First-principles data

We ran r2SCAN on cubic silicon (Fd3̄m, cubic) ([221] tensile deformation with full transverse and shear relaxation) and found that its ε_trans (⊥ load, ⊥ [11̄0]) at ε_axial = +15% is -4.1 %, its ε_trans (⊥ load, ⊥ [11̄0]) at ε_axial = +17.5% is -5.1 %, its ε_trans (⊥ load, ⊥ [11̄0]) at ε_axial = +20% is -6.0 %, its ε_trans (⊥ load, ⊥ [11̄0]) at ε_axial = +22.5% is -7.4 %, its ε_trans (⊥ load, ⊥ [11̄0]) at ε_axial = +25% is -8.4 % and its ε_trans (⊥ load, ⊥ [11̄0]) at ε_axial = +27.5% is -6.1 %.

When Ge (Fd-3m) (in tension along [210], other stresses relaxed) is calculated with r2SCAN, the lateral strain ε_lat parallel to [001] at 15% axial extension is -5.0 %, the lateral strain ε_lat parallel to [001] at 17.5% axial extension is -6.3 %, the lateral strain ε_lat parallel to [001] at 20% axial extension is -8.2 %, the lateral strain ε_lat parallel to [001] at 22.5% axial extension is -10.4 %, the lateral strain ε_lat parallel to [001] at 25% axial extension is -13.1 % and the lateral strain ε_lat parallel to [001] at 27.5% axial extension is -15.2 %.

We ran r2SCAN on Ir (Fm-3m) (in compression along [111], other stresses relaxed) and found that its [11̄0] lateral strain at a longitudinal compressive strain of 0.8% is 0.2 %, its [11̄0] lateral strain at a longitudinal compressive strain of 2% is 0.4 %, its [11̄0] lateral strain at a longitudinal compressive strain of 4% is 1.0 %, its [11̄0] lateral strain at a longitudinal compressive strain of 6% is 1.6 % and its [11̄0] lateral strain at a longitudinal compressive strain of 8% is 2.3 %.

When TaN (P-6m2) (WC-type structure, under a constant hydrostatic pressure of 8 GPa, in tension along [0001], other stresses relaxed, stress and strain counted from the hydrostatic state) is calculated with r2SCAN (remark: past the first instability in r2SCAN), the lateral strain ε_lat parallel to [21̄1̄0] at 17.5% axial extension is -2.0 %, the lateral strain ε_lat parallel to [21̄1̄0] at 20% axial extension is -2.1 %, the lateral strain ε_lat parallel to [21̄1̄0] at 22.5% axial extension is -2.2 %, the lateral strain ε_lat parallel to [21̄1̄0] at 25% axial extension is -2.2 %, the lateral strain ε_lat parallel to [21̄1̄0] at 27.5% axial extension is -2.3 % and the lateral strain ε_lat parallel to [21̄1̄0] at 30% axial extension is -2.3 %.

When an ordered alloy with B substituting for 1 of 8 Al atoms in aluminum nitride (P6₃mc, hexagonal) (wurtzite phase, neutral Al₇BN₈ cell with P3m1 symmetry, under uniaxial tensile stress in the [0001] direction) is calculated with r2SCAN (remark: past the peak, where the crystal may have given way), the lateral strain ε_lat parallel to [21̄1̄0] at 9.1% axial extension is -1.4 %.

We ran r2SCAN on cubic indium phosphide (F4̄3m, cubic) (uniaxial tension along [111] superimposed on a constant hydrostatic pressure of 4 GPa, other stress components relaxed, stress and strain relative to the hydrostatic state) and found that its lateral strain ε_lat parallel to [11̄0] at 15% axial extension is -2.9 %.

We ran r2SCAN on cubic cobalt disilicide (Fm3̄m, cubic) (CaF2-type, under uniaxial tensile stress along [100]) (remark: run without spin, though a magnetic state lies lower at the highest stress) and found that its ε_trans (⊥ load, ⊥ [010]) at ε_axial = +1% is -0.4 %, its ε_trans (⊥ load, ⊥ [010]) at ε_axial = +2.5% is -0.9 %, its ε_trans (⊥ load, ⊥ [010]) at ε_axial = +5% is -1.8 %, its ε_trans (⊥ load, ⊥ [010]) at ε_axial = +7.5% is -2.7 %, its ε_trans (⊥ load, ⊥ [010]) at ε_axial = +10% is -3.4 % and its ε_trans (⊥ load, ⊥ [010]) at ε_axial = +12.5% is -4.2 %.

We ran r2SCAN on cubic tungsten (Im3̄m, cubic) (uniaxial tension along [100] superimposed on a constant hydrostatic pressure of 4 GPa, other stress components relaxed, stress and strain relative to the hydrostatic state) and found that its lateral strain ε_lat parallel to [010] at 15% axial extension is -4.4 %, its lateral strain ε_lat parallel to [010] at 17.5% axial extension is -5.4 % and its lateral strain ε_lat parallel to [010] at 20% axial extension is -6.4 %.

When hexagonal ruthenium (P6₃/mmc, hexagonal) ([0001] tensile deformation with full transverse and shear relaxation) is calculated with r2SCAN (remark: past the first instability in r2SCAN), the lateral strain ε_lat parallel to [21̄1̄0] at 7.5% axial extension is -1.4 %, the lateral strain ε_lat parallel to [21̄1̄0] at 10% axial extension is -1.7 %, the lateral strain ε_lat parallel to [21̄1̄0] at 12.5% axial extension is -2.0 %, the lateral strain ε_lat parallel to [21̄1̄0] at 15% axial extension is -2.4 %, the lateral strain ε_lat parallel to [21̄1̄0] at 17.5% axial extension is -2.8 % and the lateral strain ε_lat parallel to [21̄1̄0] at 20% axial extension is -3.2 %.

When cubic copper (Fm3̄m, cubic) (uniaxial tension along [111] superimposed on a constant hydrostatic pressure of 8 GPa, other stress components relaxed, stress and strain relative to the hydrostatic state) is calculated with r2SCAN (remark: past the first instability in r2SCAN), the lateral strain ε_lat parallel to [11̄0] at 27.5% axial extension is -3.6 % and the lateral strain ε_lat parallel to [11̄0] at 30% axial extension is -3.8 %.

We ran r2SCAN on cubic aluminum (Fm3̄m, cubic) (uniaxial tension along [111] superimposed on a constant hydrostatic pressure of 8 GPa, other stress components relaxed, stress and strain relative to the hydrostatic state) (remark: past the first instability in r2SCAN) and found that its lateral strain ε_lat parallel to [11̄0] at 20% axial extension is -3.0 %, its lateral strain ε_lat parallel to [11̄0] at 22.5% axial extension is -3.3 %, its lateral strain ε_lat parallel to [11̄0] at 25% axial extension is -3.4 %, its lateral strain ε_lat parallel to [11̄0] at 27.5% axial extension is -3.6 %, its lateral strain ε_lat parallel to [11̄0] at 30% axial extension is -3.7 % and its lateral strain ε_lat parallel to [11̄0] at 32.5% axial extension is -3.9 %.

We ran r2SCAN on tetragonal tungsten disilicide (I4/mmm, tetragonal) (C11b lattice, tensile axis [001], 4 GPa isotropic pressure maintained, all other σij relaxed, σ and ε taken from the pressurized state) (remark: past the first instability in r2SCAN) and found that its lateral strain ε_lat parallel to [100] at 10% axial extension is -1.7 %, its lateral strain ε_lat parallel to [100] at 12.5% axial extension is -2.1 %, its lateral strain ε_lat parallel to [100] at 15% axial extension is -2.5 %, its lateral strain ε_lat parallel to [100] at 17.5% axial extension is -2.8 %, its lateral strain ε_lat parallel to [100] at 20% axial extension is -3.1 % and its lateral strain ε_lat parallel to [100] at 22.5% axial extension is -3.5 %.

When cubic carbon (Fd3̄m, cubic) (relaxed [100] tensile loading at a fixed hydrostatic pressure of −2 GPa, stress and strain measured from equilibrium at that pressure) is calculated with r2SCAN, the ε_trans (⊥ load, ⊥ [010]) at ε_axial = +1% is -0.1 %, the ε_trans (⊥ load, ⊥ [010]) at ε_axial = +2.5% is -0.2 %, the ε_trans (⊥ load, ⊥ [010]) at ε_axial = +5% is -0.3 %, the ε_trans (⊥ load, ⊥ [010]) at ε_axial = +7.5% is -0.4 %, the ε_trans (⊥ load, ⊥ [010]) at ε_axial = +10% is -0.4 % and the ε_trans (⊥ load, ⊥ [010]) at ε_axial = +12.5% is -0.4 %.

When cubic niobium (Im3̄m, cubic) ([110] tensile deformation with full transverse and shear relaxation) is calculated with r2SCAN (remark: the structure may change to another form before the highest stress), the ε_trans (⊥ load, ⊥ [001]) at ε_axial = +3.1% is -3.2 %, the ε_trans (⊥ load, ⊥ [001]) at ε_axial = +3.8% is -3.6 %, the ε_trans (⊥ load, ⊥ [001]) at ε_axial = +5% is -4.2 %, the ε_trans (⊥ load, ⊥ [001]) at ε_axial = +7.5% is -5.0 %, the ε_trans (⊥ load, ⊥ [001]) at ε_axial = +10% is -5.6 % and the ε_trans (⊥ load, ⊥ [001]) at ε_axial = +12.5% is -6.1 %.

We ran r2SCAN on HfO2 (P21/c) (baddeleyite structure, axes a < b < c, β = 100°, in compression along [001], other stresses relaxed) and found that its [010] lateral strain at a longitudinal compressive strain of 12% is 2.7 %, its [010] lateral strain at a longitudinal compressive strain of 14% is 2.9 %, its [010] lateral strain at a longitudinal compressive strain of 16% is 3.3 %, its [010] lateral strain at a longitudinal compressive strain of 16.5% is 3.3 %, its [010] lateral strain at a longitudinal compressive strain of 17% is 3.4 % and its [010] lateral strain at a longitudinal compressive strain of 18% is 3.7 %.

When monoclinic gallium oxide (C2/m, monoclinic) (monoclinic β-gallia structure with a > c > b and β = 104°, tensile loading in the [010] direction, all other stresses zero) is calculated with r2SCAN, the ε_trans (⊥ load, ⊥ [100]) at ε_axial = +1% is 0.0 %, the ε_trans (⊥ load, ⊥ [100]) at ε_axial = +2.5% is 0.0 %, the ε_trans (⊥ load, ⊥ [100]) at ε_axial = +5% is 0.0 % and the ε_trans (⊥ load, ⊥ [100]) at ε_axial = +7.5% is -0.1 %.